According to LDA, wurtzite Al₀.₆₇Sc₀.₃₃N containing 16.7 at.% yttrium relative to total cations ((0001) film, -3% biaxial strain, one Al₂₄Sc₁₆Y₈N₄₈ SQS) (remark: the same calculation in r2SCAN+rVV10 missed its lab check) has a thickness-mode electromechanical coupling coefficient kt² of 17.8 %. According to PBEsol, wurtzite GaN containing 25 at.% scandium relative to total cations (zero stress, one Ga₃₆Sc₁₂N₄₈ special quasirandom structure (SQS)) (remark: not checked against measurements) has a thickness-mode electromechanical coupling coefficient kt² of 6.8 %. At the LDA level, w-AlN with 50% Sc on the cation sublattice, ordered as complete columns parallel to c (Al₂₄Sc₂₄N₄₈ periodic cell, no epitaxial constraint, relaxed lattice) (remark: the same calculation in r2SCAN+rVV10 missed its lab check; functionals disagree widely) shows a thickness-mode electromechanical coupling coefficient kt² of 49.7 %. According to PBEsol, wurtzite GaN containing 33.3 at.% yttrium relative to total cations ((0001) film, +3% biaxial strain, one Ga₃₂Y₁₆N₄₈ SQS) (remark: not checked against measurements) has a thickness-mode electromechanical coupling coefficient kt² of 15.6 %. According to LDA, wurtzite-structure Al₀.₆₇Sc₀.₃₃N containing 8.33 at.% zinc and 8.33 at.% hafnium relative to total cations (zero stress, one Al₂₄Sc₁₆Hf₄Zn₄N₄₈ special quasirandom structure (SQS)) (remark: the same calculation in r2SCAN+rVV10 missed its lab check; functionals disagree widely) has a thickness-mode electromechanical coupling coefficient kt² of 47.6 %. According to r2SCAN, wurtzite-structure GaN containing 2.08 at.% lithium and 4.17 at.% silicon relative to total cations (zero stress, one Ga₄₅Si₂LiN₄₈ special quasirandom structure (SQS)) (remark: not checked against measurements) has a thickness-mode electromechanical coupling coefficient kt² of 1.4 %. At the r²SCAN+rVV10 level, wurtzite-structure AlN containing 4.17 at.% beryllium and 4.17 at.% hafnium relative to total cations (zero stress, one Al₄₄Be₂Hf₂N₄₈ special quasirandom structure (SQS)) (remark: this method missed its lab check) shows a thickness-mode electromechanical coupling coefficient kt² of 8.0 %. According to PBEsol, wurtzite AlN with Ca on 25% of the cation sites and Si on 25% of the cation sites (stress-free, one quasi-random Al24Ca12Si12N48 cell) (remark: the same calculation in r2SCAN+rVV10 missed its lab check; functionals disagree widely) has a thickness-mode electromechanical coupling coefficient kt² of 6.1 %. According to PBEsol, wurtzite Al₀.₆₇Sc₀.₃₃N containing 4.17 at.% lanthanum relative to total cations (zero stress, one Al₃₀Sc₁₆La₂N₄₈ special quasirandom structure (SQS)) (remark: the same calculation in r2SCAN+rVV10 missed its lab check) has a thickness-mode electromechanical coupling coefficient kt² of 21.7 %. According to LDA, wurtzite Al₀.₆₇Sc₀.₃₃N containing 8.33 at.% gallium relative to total cations ((0001) film, 0% biaxial strain, one Al₂₈Sc₁₆Ga₄N₄₈ SQS) (remark: the same calculation in r2SCAN+rVV10 missed its lab check) has a thickness-mode electromechanical coupling coefficient kt² of 24.6 %. At the r²SCAN+rVV10 level, wurtzite-structure AlN containing 8.33 at.% magnesium and 8.33 at.% titanium relative to total cations ((0001) film, -1% biaxial strain, one Al₄₀Mg₄Ti₄N₄₈ SQS) (remark: this method missed its lab check) shows a thickness-mode electromechanical coupling coefficient kt² of 7.4 %. According to r²SCAN+rVV10, wurtzite AlN with Y on 33.3% of the cation sites (stress-free, one quasi-random Al32Y16N48 cell) (remark: this method missed its lab check) has a thickness-mode electromechanical coupling coefficient kt² of 13.7 %. At the PBEsol level, wurtzite-structure AlN containing 25 at.% zinc and 12.5 at.% tantalum relative to total cations (zero stress, one Al₃₀Zn₁₂Ta₆N₄₈ special quasirandom structure (SQS)) (remark: the same calculation in r2SCAN+rVV10 missed its lab check) shows a thickness-mode electromechanical coupling coefficient kt² of 9.9 %. According to LDA, wurtzite AlN with Zr on 6.25% of the cation sites and compensating vacancies on 2.08% of the cation sites ((0001) film at +1% biaxial strain, one quasi-random Al44Zr3N48 cell) (remark: the same calculation in r2SCAN+rVV10 missed its lab check) has a thickness-mode electromechanical coupling coefficient kt² of 16.3 %. According to PBEsol, wurtzite Al₀.₈₃Sc₀.₁₇N containing 2.08 at.% gadolinium relative to total cations (zero stress, one Al₃₉Sc₈GdN₄₈ special quasirandom structure (SQS)) (remark: the same calculation in r2SCAN+rVV10 missed its lab check) has a thickness-mode electromechanical coupling coefficient kt² of 13.3 %. According to PBEsol, wurtzite-structure AlN containing 16.7 at.% boron and 16.7 at.% yttrium relative to total cations (zero stress, one Al₃₂B₈Y₈N₄₈ special quasirandom structure (SQS)) (remark: the same calculation in r2SCAN+rVV10 missed its lab check) has a thickness-mode electromechanical coupling coefficient kt² of 10.4 %. According to PBEsol, wurtzite-type Al₀.₇₅Sc₀.₂₅N containing O at 6.25% of anion sites and charge-balancing cation vacancies at 2.08% of cation sites ((0001) film, +3% biaxial strain, one Al₃₅Sc₁₂N₄₅O₃ SQS) (remark: the same calculation in r2SCAN+rVV10 missed its lab check) has a thickness-mode electromechanical coupling coefficient kt² of 34.3 %. According to LDA, wurtzite Al₀.₆₇Sc₀.₃₃N containing 16.7 at.% gallium relative to total cations ((0001) film, +3% biaxial strain, one Al₂₄Sc₁₆Ga₈N₄₈ SQS) (remark: the same calculation in r2SCAN+rVV10 missed its lab check) has a thickness-mode electromechanical coupling coefficient kt² of 40.3 %. According to HSE06, wurtzite Al0.75Sc0.25N with Y on 4.17% of the cation sites (stress-free, one quasi-random Al34Sc12Y2N48 cell) (remark: the same calculation in r2SCAN+rVV10 missed its lab check) has a thickness-mode electromechanical coupling coefficient kt² of 16.5 %. At the PBEsol level, wurtzite-structure GaN containing 12.5 at.% beryllium and 12.5 at.% silicon relative to total cations (zero stress, one Ga₃₆Be₆Si₆N₄₈ special quasirandom structure (SQS)) (remark: not checked against measurements) shows a thickness-mode electromechanical coupling coefficient kt² of 0.8 %. At the HSE06 level, wurtzite-structure AlN containing 8.33 at.% beryllium and 8.33 at.% titanium relative to total cations (zero stress, one Al₄₀Be₄Ti₄N₄₈ special quasirandom structure (SQS)) (remark: the same calculation in r2SCAN+rVV10 missed its lab check) shows a thickness-mode electromechanical coupling coefficient kt² of 8.6 %. According to PBEsol, wurtzite AlN containing 33.3 at.% indium relative to total cations ((0001) film, -3% biaxial strain, one Al₃₂In₁₆N₄₈ SQS) (remark: the same calculation in r2SCAN+rVV10 missed its lab check) has a thickness-mode electromechanical coupling coefficient kt² of 2.0 %. At the r2SCAN level, wurtzite-structure AlN containing 8.33 at.% zinc and 8.33 at.% titanium relative to total cations ((0001) film, +3% biaxial strain, one Al₄₀Zn₄Ti₄N₄₈ SQS) (remark: the same calculation in r2SCAN+rVV10 missed its lab check) shows a thickness-mode electromechanical coupling coefficient kt² of 17.8 %. At the LDA level, wurtzite GaN with B on 8.33% of the cation sites ((0001) film at -1% biaxial strain, one quasi-random Ga44B4N48 cell) (remark: not checked against measurements) shows a thickness-mode electromechanical coupling coefficient kt² of 0.7 %. According to r²SCAN+rVV10, wurtzite GaN with La on 33.3% of the cation sites ((0001) film at -1% biaxial strain, one quasi-random Ga32La16N48 cell) (remark: not checked against measurements) has a thickness-mode electromechanical coupling coefficient kt² of 1.2 %. At the r²SCAN+rVV10 level, wurtzite-structure AlN containing 4.17 at.% zinc and 2.08 at.% vanadium relative to total cations (zero stress, one Al₄₅Zn₂VN₄₈ special quasirandom structure (SQS)) (remark: this method missed its lab check) shows a thickness-mode electromechanical coupling coefficient kt² of 6.5 %. According to PBEsol, wurtzite AlN containing 8.33 at.% gadolinium relative to total cations (zero stress, one Al₄₄Gd₄N₄₈ special quasirandom structure (SQS)) (remark: the same calculation in r2SCAN+rVV10 missed its lab check) has a thickness-mode electromechanical coupling coefficient kt² of 8.9 %. At the LDA level, wurtzite Al0.75Sc0.25N with Y on 8.33% of the cation sites ((0001) film at +3% biaxial strain, one quasi-random Al32Sc12Y4N48 cell) (remark: the same calculation in r2SCAN+rVV10 missed its lab check) shows a thickness-mode electromechanical coupling coefficient kt² of 39.0 %. According to PBEsol, wurtzite-structure GaN containing 16.7 at.% calcium and 16.7 at.% titanium relative to total cations ((0001) film, +2% biaxial strain, one Ga₃₂Ca₈Ti₈N₄₈ SQS) (remark: not checked against measurements) has a thickness-mode electromechanical coupling coefficient kt² of 8.1 %. According to HSE06, wurtzite-structure AlN containing 16.7 at.% zinc and 8.33 at.% tantalum relative to total cations (zero stress, one Al₃₆Zn₈Ta₄N₄₈ special quasirandom structure (SQS)) (remark: the same calculation in r2SCAN+rVV10 missed its lab check) has a thickness-mode electromechanical coupling coefficient kt² of 7.4 %. At the LDA level, wurtzite-structure AlN containing 8.33 at.% calcium and 8.33 at.% zirconium relative to total cations ((0001) film, +2% biaxial strain, one Al₄₀Ca₄Zr₄N₄₈ SQS) (remark: the same calculation in r2SCAN+rVV10 missed its lab check) shows a thickness-mode electromechanical coupling coefficient kt² of 19.8 %. According to PBEsol, wurtzite-structure ZnO containing 4.17 at.% sodium and 4.17 at.% yttrium relative to total cations (zero stress, one Zn₄₄Na₂Y₂O₄₈ special quasirandom structure (SQS)) (remark: not checked against measurements) has a thickness-mode electromechanical coupling coefficient kt² of 10.6 %.